Calculated properties

[DFT-r2SCAN] Sc2Ni2Si in #15: energy width ΔE of the hyperbolic window = 0.00 eV, interband ε2 averaged over 800–2500 nm = 40
[r2SCAN+rVV10] CuHgSeBr in #51: electron density-of-states effective mass = 0.36 m_0, Nc at 300 K = 5.4e+18 cm⁻³, energy separation to the next conduction band = 0.65 eV, hole effective mass mp* = 1.8 m_0, DOS effective mass m*_DOS (holes) = 2.4 m_0, effective DOS Nv (T = 300 K) = 9.2e+19 cm⁻³